Simulation summary

Cs₂CuPdO₄ in Amm2 was studied in r²SCAN+U, where its formation enthalpy equals -1.03 eV/atom.
NaPuCl₄ in P4/mmm was studied in r²SCAN+rVV10, where its formation enthalpy equals -2.35 eV/atom.
Within r²SCAN, Zr₂VNi₉ in P4/mmm is found to have a formation enthalpy of -0.30 eV/atom.
Within r²SCAN, NaBeBO₃ in P1̄ is found to have a formation enthalpy of -2.60 eV/atom.
Within r²SCAN, BaTi₁₂Se₁₆ in P1̄ is found to have a formation enthalpy of -1.44 eV/atom.
Ti₅Ta₄W₂ in P1̄ was studied in r²SCAN, where its formation enthalpy equals 0.04 eV/atom.
Within r²SCAN, Na3Np3ZrS8 in R-3m is found to have a formation enthalpy of -1.92 eV/atom.
ilmenite-type MnSnO₃ was studied in r²SCAN+U, where its formation enthalpy equals -1.98 eV/atom.